Crystal & Symmetry & Case & Theory & Result \\
\hline
Ni$_3$Co$_2$Fe & P2/m & (001) in-plane biaxial strain of +1.5%, no out-of-plane cell relaxation & MACE-MPA-0 (machine-learned potential) & E(ε) − E(0) 7.383 meV per atom; mean in-plane stress σ$_∥$ (positive = tensile) 6.790 GPa \\
defect chalcopyrite cadmium gallium sulfide & - & -1.5% strain applied along the [100] axis & PET-MAD-S 1.6 (machine-learned potential) & E(ε) − E(0) 0.677 meV per atom; σ (uniaxial, tension positive) -0.602 GPa \\
Dy2Hf2O7 & Fd-3m & +1% uniaxial strain along [110] & PET-OMat-S (machine-learned potential) & E(ε) − E(0) 1.017 meV per atom; σ (uniaxial, tension positive) 2.448 GPa \\
Ga8P7As & R3 & -1% biaxial strain in the (0001) plane & GFN1-xTB (tight binding) & E(ε) − E(0) 1.667 meV per atom; mean in-plane stress σ$_∥$ (positive = tensile) -1.273 GPa \\
AlCo$_2$Mo & Fm$\bar{3}$m & +3% strain applied along the [001] axis & SevenNet-l3i5 (machine-learned potential) & E(ε) − E(0) -2.388 meV per atom; σ (uniaxial, tension positive) -2.194 GPa \\
ordered YTa$_{0.5}$Nb$_{0.5}$O$_4$ & C2 & +0.75% strain applied along the [001] axis & MACE-MPA-0 (machine-learned potential) & E(ε) − E(0) 0.488 meV per atom; σ (uniaxial, tension positive) 1.637 GPa \\
HfTiO4 & Pnc2 & -2.4% biaxial strain in the (001) plane & DFT (PBEsol) & E(ε) − E(0) 14.02 meV per atom; mean in-plane stress σ$_∥$ (positive = tensile) -8.334 GPa \\
vanadium rhenium sulfide VReS₄ & - & isolated sheet, εxx = +4.5%, other strain components zero, x ∥ shortest lattice vector & MACE-MPA-0 (machine-learned potential) & E(ε) − E(0) 24.73 meV per atom; uniaxial stress (tension positive) 2.998 N/m \\